First-principles data

* CuAgSe4O10 (P-1, no. 2): r2SCAN+D3(BJ) mean distance from Cu to its 4 nearest neighbours 1.932 Å